Calculated properties

At the DFT (r2SCAN) level, Fe impurity in hafnium carbide in Fm-3m (Δμi ≤ 0 and vacancy E_f ≥ 0 as the only bounds on the rich limits, no limits from other compounds) (remark: this method missed its lab check) shows an equilibrium activation energy for diffusion by the C vacancy mechanism, relative to its most stable site (Hf-rich limit) of 2.79 eV and an activation energy for C-vacancy-mediated diffusion at equilibrium under C-rich conditions, referenced to the most stable site of 7.13 eV.
According to PBEsol on r2SCAN geometries, Cd impurity in zirconium carbide in Fm-3m (Δμi ≤ 0 and vacancy E_f ≥ 0 as the only bounds on the rich limits, no limits from other compounds) (remark: the same calculation in r2SCAN missed its lab check) has an equilibrium activation energy for diffusion by the C vacancy mechanism, relative to its most stable site (Zr-rich limit) of 3.15 eV and an activation energy for C-vacancy-mediated diffusion at equilibrium under C-rich conditions, referenced to the most stable site of 4.11 eV.
At the DFT (r2SCAN) level, Pt impurity in tungsten carbide in P-6m2 (Δμi ≤ 0 and vacancy E_f ≥ 0 as the only bounds on the rich limits, no limits from other compounds) (remark: this method missed its lab check; this route is in doubt) shows an equilibrium activation energy for diffusion by the C vacancy mechanism, relative to its most stable site (W-rich limit) of 9.65 eV and an activation energy for C-vacancy-mediated diffusion at equilibrium under C-rich conditions, referenced to the most stable site of 11.03 eV.